When F₆KTc in R-3m is calculated with r2SCAN, the computed band gap is 0.3 eV.